When Cu2PdPt5 in I4/mmm is calculated with GGA-PBEsol, the ΔEf is -0.1 eV per atom.

When ordered Cd0.5Hg0.5S0.25Se0.25Te0.5 in Cmm2 is calculated with PBEsol+D3(BJ) (remark: doubtful: it includes the strain energy of another functional's geometry), the ΔEf is -0.2 eV per atom.

When Ni5PdTi2 in I4/mmm is calculated with DFT-LDA (remark: doubtful: it includes the strain energy of another functional's geometry), the ΔEf is -0.5 eV per atom.

When LaCuAs2 in R-3m is calculated with PET-MAD-S 1.6 (machine-learned potential), the ΔEf is -0.6 eV per atom.

When SnVS3Se in P3m1 is calculated with MS-PBEl (remark: doubtful: it includes the strain energy of another functional's geometry), the ΔEf is -0.5 eV per atom.

When CaScSe2 in P4/mmm is calculated with PET-OMAD-S (machine-learned potential), the ΔEf is -1.8 eV per atom.

We ran PET-OMat-S (machine-learned potential) on WPdNi4 in F-43m and found that its ΔEf is -0.1 eV per atom.

We ran MACE-MPA-0+D3(BJ) (machine-learned potential) on BLiO4Si in I-4 and found that its ΔEf is -2.8 eV per atom.

When AlSiTe3 in P-31m is calculated with r²SCAN+rVV10, the ΔEf is -0.3 eV per atom.

When P4TaV2W in Fmm2 is calculated with HSE06 hybrid DFT, the ΔEf is -0.9 eV per atom.

When GeNbSi5Ta2 in C2 is calculated with HSE06 hybrid DFT (remark: doubtful: it includes the strain energy of another functional's geometry), the ΔEf is -0.5 eV per atom.

We ran DFT-LDA on SeZr in P63mc and found that its ΔEf is -0.9 eV per atom.

When ordered PdGe0.5Si0.5 in Fm-3m is calculated with SCAN+rVV10, the ΔEf is -0.3 eV per atom.

We ran AM05 on zinc diphosphide in Pna21 and found that its ΔEf is -0.2 eV per atom. Measurements on ZnP2 (tetragonal, P41212) find a formation enthalpy of -101.7 kJ/mol (298 K).

We ran HSE06 hybrid DFT on BaGd2O3 in P-3m1 (remark: not the ground state) and found that its ΔEf is -2.7 eV per atom.

When AgCuHf in I4mm is calculated with WC, the ΔEf is -0.1 eV per atom.